Computed values

Q: What does r2SCAN give for Mn substituting for Al, Ga or In at the In0.5Al0.5As/In0.5Ga0.5As(001) interface (impurity sheet density 1.44×10¹⁴ cm⁻²)?
A: The relative energy (In site in bulk-like In0.5Ga0.5As vs. main interface site) is 0.09 eV, the relative energy (Ga site in bulk-like In0.5Ga0.5As vs. main interface site) is -0.02 eV, the E(Ga site, 8th atomic layer of In0.5Ga0.5As) − E(main interface site) is -0.02 eV, the relative energy for In-site substitution in the fourth In0.5Ga0.5As atomic layer (main interface site = 0) is 0.10 eV, the relative energy for Ga-site substitution in the fourth In0.5Ga0.5As atomic layer (main interface site = 0) is 0.00 eV and the E(Ga site, 2nd In0.5Ga0.5As atomic layer) − E(main interface site) is 0.01 eV.

Task: estimate the r2SCAN result for Bi substituting for Si at the NiSi2(001)/Si(001) interface (impurity sheet density 1.69×10¹⁴ cm⁻²) (remark: an idealized interface; this method failed its lab check).
Answer: relative energy (Si site in bulk-like NiSi2 vs. main interface site) 1.62 eV

Task: estimate the r2SCAN result for F as an interstitial at the interface of C49-TiSi2(010) on Si0.5Ge0.5(001) (1.62×10¹⁴ per cm²) (remark: another sort of site lies lower; an idealized interface; this method failed its lab check).
Answer: interstitial energy in the Si0.5Ge0.5 interior with respect to the main interface site 1.98 eV, interstitial site energy at the interface, referenced to the main interface site 0.00 eV, E(X_Si, first atomic layer of C49-TiSi2) − E(X, main interface site) -0.20 eV, −E_seg for a dopant on the Si site in bulk C49-TiSi2, with E_seg = E(main interface site) − E(bulk) 2.26 eV and interstitial impurity energy in bulk C49-TiSi2 relative to the main interface site 3.75 eV

Q: What does HSE06 give for sulfur substituted for germanium or silicon at the interface between SiO2 and the Si0.75Ge0.25(001) substrate (impurity sheet density 1.66×10¹⁴ cm⁻²) (remark: another sort of site lies lower; energies inside the oxide are probably several eV too high; a lone dopant may differ; an idealized interface; this method failed its lab check)?
A: The relative energy (Ge site in bulk-like Si0.75Ge0.25 vs. main interface site) is 1.12 eV, the E(Si site, 2nd Si0.75Ge0.25 atomic layer) − E(main interface site) is 0.00 eV, the energy of the dopant on an interfacial O site with respect to the main interface site is -1.49 eV and the relative energy (Si site in bulk-like SiO2 vs. main interface site) is 7.94 eV.

Task: estimate the HSE06 result for an interstitial oxygen impurity at the film-substrate interface of Si0.5Ge0.5 on Si(001) (impurity sheet density 1.69×10¹⁴ cm⁻²) (remark: the alloy is an ordered stand-in).
Answer: E_rel of an interstitial in bulk Si vs. the main interface site 0.09 eV, interstitial site energy at the interface, referenced to the main interface site 0.00 eV and interstitial energy in the Si0.5Ge0.5 interior with respect to the main interface site -0.03 eV

Q: What does r2SCAN give for Si0.5Ge0.5 on (111) Si with N substitution for either Ge or Si at the interface (impurity sheet density 1.95×10¹⁴ cm⁻²) (remark: another sort of site lies lower; the alloy is an ordered stand-in)?
A: The E_rel of an interstitial in bulk Si vs. the main interface site is 0.25 eV, the total energy with the impurity replacing Si in the interior of Si minus that with it at the main interface site is 0.17 eV, the energy for Si-site substitution in the sixth atomic plane of Si with respect to the main interfacial site is 0.17 eV, the E(Si site, 3rd atomic layer of Si) − E(main interface site) is 0.13 eV, the ΔE (substituting for Si in Si atomic layer 2, relative to the main interface site) is 0.06 eV and the site energy w.r.t. the main interface site (substitutional, 1st Si atomic layer) is 0.17 eV.

Q: What does r2SCAN give for beryllium substituted for gallium or indium at the interface between In0.5Ga0.5As and the InP(001) substrate (impurity sheet density 1.43×10¹⁴ cm⁻²)?
A: The relative energy (In site in bulk-like InP vs. main interface site) is 0.25 eV, the energy change on moving the impurity from the main interface site to the In site in the 7th atomic layer of InP is 0.24 eV, the E_rel (replacing In, InP atomic layer 3, ref. main interface site) is 0.14 eV, the energy with respect to the main interfacial site when replacing indium in the first atomic layer of InP is 0.05 eV, the E(In site, 2nd In0.5Ga0.5As atomic layer) − E(main interface site) is 0.10 eV and the E(Ga site, 2nd In0.5Ga0.5As atomic layer) − E(main interface site) is 0.00 eV.

Task: estimate the r2SCAN result for the AlN/GaN(0001) heterostructure with an interfacial N atom replaced by S (impurity sheet density 2.85×10¹⁴ cm⁻²).
Answer: relative energy (N site in bulk-like GaN vs. main interface site) -0.06 eV, energy at the N site in the sixth atomic layer of GaN relative to the main interface site -0.02 eV, relative energy for N-site substitution in the fourth GaN atomic layer (main interface site = 0) 0.00 eV, E(N site, 2nd GaN atomic layer) − E(main interface site) 0.10 eV, energy with respect to the main interfacial site when replacing nitrogen in the first atomic layer of AlN 0.42 eV and relative energy (N site in bulk-like AlN vs. main interface site) 0.66 eV